compound & symmetry & case & method & remark & result \\
\hline
an O vacancy with added Cl near the interface of SiO2 on Si(001) (model 2) & - & 0.8 Å into the Si from interface 1 & TASK & one site in one model; a metastable level in HSE06; the passivant doesn't stay bonded at the defect; its rebonding leaves an atom further out short of a bond; its depth differs with its charge; the same calculation in HSE06 missed its lab check & ε(+1/0) − E_VBM, Si 0.63 eV; ε(0/-1) − E_VBM, Si 0.36 eV \\
TiF4 adsorbed on Al-terminated γ-TiAl(110) precovered with 3.7 CH3CH(CH2)CH3 per nm² & - & surface cell area 1.37 nm² & rev-vdW-DF2 & the surface itself rearranges; may include a further rebuilding of the surface & net charge of the adsorbed species by Bader analysis -2.11 e; work function change upon adsorption, ΔΦ 0.12 eV; highest harmonic wavenumber of the adsorbate 492 cm^-1 \\
Ag(111) slab, initially bare, with H surface coverage of 3.5 atoms per square nanometre & - & reaction H(g) → H(surface), 0.86 nm² surface cell & r2SCAN+rVV10 & this method missed its lab check & average ΔE of reaction over the coverage range from zero to the present coverage -2.26 eV \\
Mo & Im-3m & (100) cleavage with Au replacing Mo atoms at the fracture plane, Au coverage 2.52 atoms nm⁻² or 1 per 4 primitive 1×1 cells, no net cell charge, cleavage through a 1.58 Å interlayer gap & PBEsol on rescaled r2SCAN geometries & the same calculation in r2SCAN missed its lab check; may be of another magnetic state & change in relaxed ideal work of fracture per Au atom (energy at the new surface minus that in the bulk, negative if embrittling) -2.75 eV; relative change in relaxed work of separation with respect to the pure crystal -15.9 % \\
slab of Ge(111) whose top-layer atoms are each capped with one H & - & etch step (*Ge)GeH2F + HF(g) + H2O(g) → *GeH + GeH2F2(g) + H2O(g) (HF breaking the last Ge-Ge back bond, with H2O as the proton's relay), 1.25 nm² surface cell & HSE06-D3(BJ)//r2SCAN+rVV10 & its k-points omit Γ, so the gap may be too wide & calculated band gap of the thin slab before the reaction step, including surface states 1.82 eV; slab HOMO energy vs. vacuum before the reaction step -5.00 eV; LUMO level of the slab before the etch step (E_vac = 0) -3.18 eV; calculated thin-slab band gap including surface states after the reaction step and removal of any gaseous product 1.82 eV; vacuum-referenced energy of the slab's highest occupied state after reaction and desorption of any volatile product -4.87 eV; position of the slab's lowest empty electronic level after the step and loss of any gaseous product (vacuum level set to zero) -3.06 eV \\
IrF* + H* → Ir* + HF* on Ir(100) & - & - & RPBE//rev-vdW-DF2 & the saddle is only one stage's, and another may be higher; DFT didn't follow the whole path & barrier height from the separately adsorbed reactants 1.50 eV \\
a bilayer of SnSSe (Se-Sn-S from the bottom) on SnS2 in AbC BcA stacking & - & sites lettered from the bottom, anions in capitals, strained to a common lattice & rev-vdW-DF2 & not checked against measurements & change in electrostatic potential from the bottom vacuum to the top vacuum -281.3 mV; in-plane rigid-layer mode frequency 14.9 cm^-1; out-of-plane rigid-layer mode frequency 29.8 cm^-1 \\
monoclinic HfO2 & - & tantalum substituting for hafnium next to indium substituting for hafnium (Ta_Hf–In_Hf), charge 0, atom: O with 1 Ta at 1.93 Å, 1 Hf at 2.08 Å and 1 In at 2.29 Å, 1.9 Å from the defect & PBEsol ΔSCF on r2SCAN geometries & such values missed their lab check & ΔEB(O 1s) relative to the same site in the perfect lattice 0.03 eV; O 1s BE shift referenced to the mean over O sites in the pristine host -0.21 eV \\
Cu substituting for Co at the coincidence interface of Si-terminated CoSi2(111) with Ru(0001) & - & areal solute density 1/0.86 nm⁻², commensurate 7:13 surface cells, θ = 5.2°, ε(Ru) = 2%, 2% & GGA-PBEsol & the same calculation in r2SCAN missed its lab check; an idealized interface, with no sites tried inside the Ru; the conductor would break within itself first & Rice-Wang ΔW_sep per solute, solute retained on the cleaved Ru surface (< 0 embrittling) 1.23 eV \\
the aqueous oxidation of the Si-Sb bond of SiH2(OH)-SbH2 (a cluster model of antimony-doped silicon) by ClO⁻ & - & 3 further explicit waters, etchant at 1 mol/L, one-step oxidation & r2SCAN-D4/SMD//B3LYP-D4 & this method missed its lab check & ΔGRC relative to isolated reactants (T = 25 °C) 15.1 kJ/mol; Gibbs energy of the transition state relative to the separated reactants (Si-O forms, Sb-O forms, Si-Sb breaks and O-Cl breaks, 25 °C) 32.0 kJ/mol; Gibbs free energy change from the separated reactants to the product complex at 25 °C -383.3 kJ/mol \\
gaseous Zr(OMe)4(SMe2)⁻ & - & doublet, anion of: (dimethyl sulfide)tetramethoxozirconium & ωB97X-D3(BJ) & more diffuse functions might bind the anion more; the ion is at best metastable & θ_max(O–Zr–S) 166 ° \\
NF3 adsorbed on Si(110), with one H on each top Si atom & - & coverage 0.80 per nm², reacted: split into NHF2 (with H from the surface, unbound) and F (on Si), 1 F-N bond opened & r2SCAN+rVV10 & not checked against measurements; other products may be lower & reactive chemisorption energy, gas-phase reference (negative = exothermic) -3.30 eV \\
tetragonal SrTiO3 & - & vanadium substituting for titanium, net spin moment: 0 μB for charge +1, 1 μB for charge 0 & r2SCAN + one-dimensional multiphonon theory with HSE06 coupling & the carrier changes its orbital on the way; depends on the cell's size; may include a distortion of the host itself; from an extrapolated curve; such values missed their lab check badly, and real capture can be far faster & direct NMP electron capture cross section, 300 K, charge state +1 1.3e-14 cm² \\
Zn and Si co-doped wurtzite AlN (16.7% and 16.7% of cation sites, respectively) & - & film orientation (0001), biaxial strain -3%, one Al32Zn8Si8N48 SQS, switching path: uniform, via layered hexagonal & HSE06 on r2SCAN+rVV10 geometries & - & calculated electronic band gap (at the transition state) 3.4 eV \\
monoclinic ZrO2 & P21/c & yttrium substituting for zirconium next to carbon substituting for oxygen (Y_Zr–C_O), most stable configuration of each charge state & r²SCAN & the supercell may bias an open shell's anisotropy; not checked against measurements & dE_f/dε_∥ ((001) biaxial strain, tension positive, charge state +2, EF = E_VBM) -149 meV/%; dE^f/dε under [100] uniaxial tension, charge state +2, EF = EV -7 meV/% \\
PtAl2 & Fm-3m & C1 fluorite lattice, compression ∥ [100], all other σij = 0 & r²SCAN & - & Al–Al distance for the most elongated neighbor pair under 10% compressive strain 3.061 Å \\
the reaction Ru(acac)3* → Ru(CH3C(O)CHC(CH2)O)(acac)2* + H* on Ru(10-15) precovered with 4.1 CH3 per nm² & - & 1.69 nm² cell, acac: acetylacetonate & RPBE//rev-vdW-DF2 & the reactant is unbound in this method, so this means little & activation energy (Ea) relative to the adsorbed reactant state 1.13 eV \\
the reaction cyclo[CH(SiI)CHCHCHCH]* → cyclo[CH(Si)CHCHCHCH]* + I* on Co/Si-terminated CoSi2(110) & - & - & rev-vdW-DF2 & - & iodine-silicon distance in the activated complex (bond being broken) 2.94 Å; magnitude of the imaginary frequency at the transition state in the rigid-slab approximation 39 cm^-1; total net Bader charge of the adsorbed species in the TS geometry -0.18 e; zero-point energy correction to the forward activation energy -0.03 eV \\
single niobium solute atom on a substitutional site 2.2 Å below the (111) surface of rhodium & - & - & rev-vdW-DF2 & - & height of Nb relative to the top atomic plane of the clean surface -2.07 Å; shift of Nb from its lattice site 0.09 Å; Nb–Rh nearest-neighbour distance 2.63 Å; QTAIM charge of Nb 1.44 e; maximal displacement magnitude among host atoms 0.05 Å \\
reaction MoH2Cp2* → MoH2(cyclo[CCHCHCHCH])(Cp)* + H* on Si-terminated tetragonal MoSi2(112) precovered with 7.3 H per nm² & - & surface cell area 1.65 nm² & harmonic transition-state theory on RPBE//rev-vdW-DF2 & may be too fast, as any rise to the separated fragments isn't counted & decadic logarithm of the reactive sticking coefficient at 300 °C in the absence of blocking by the layer -18.0 \\
OH-terminated α-cristobalite SiO2(101) with 4.9 OH nm⁻² as single silanols & - & reaction O-TaCl4* + H2 → O-TaHCl3* + HCl (co-reactant's ligand exchange; following O-H* + TaCl5 → O-TaCl4* + HCl; the grafted Ta is bonded to one O and one OH of the surface), 1.63 nm² supercell & transition-state theory on HSE06-D3(BJ)//r2SCAN+rVV10 & r2SCAN+rVV10 missed its lab check on barriers; the products lie above the transition state & log10 of the reaction rate per free site (s⁻¹) from the gas phase at 1 Torr and 100 °C -10.7; log10 of the reaction rate per free site (s⁻¹) from the gas phase at 1 Torr and 200 °C -7.4; log10 of the reaction rate per free site (s⁻¹) from the gas phase at 1 Torr and 300 °C -5.3; log10 of the reaction rate per free site (s⁻¹) from the gas phase at 1 Torr and 400 °C -3.8 \\
InSb:Te (F-43m, N_Te = 2.3×10²⁰ cm⁻³, 1.56% of Sb sites) & - & neutral dopant repeated periodically, cell clamped at the dopant-free r2SCAN+rVV10 lattice, SO coupling ignored & LAK on r2SCAN geometries & the same calculation in HSE06 missed its lab check; the sampled k-points may miss some valleys & Fermi energy measured from the top of the valence band 1.102 eV; energy upshift ΔE of the fundamental absorption edge 0.801 eV; optical m* for n-type carriers 0.169 mₑ; bare plasma energy 1.36 eV \\
isolated Sb_ad on θ-TaN(0001) (clean, Ta termination) & - & unreacted with the surface & RPBE & the same calculation in r2SCAN+rVV10 missed its lab check & binding energy relative to the free atom (positive = bound) 4.39 eV \\
atomic H adsorbed on Al-terminated RuAl(100) precovered with 1.9 dmbd per nm² & - & 1.61 nm² cell, dmbd: 2,3-dimethylbutadiene & rev-vdW-DF2 & this method missed its lab check on clean surfaces & formation energy with H2(g) as the reference state -0.29 eV \\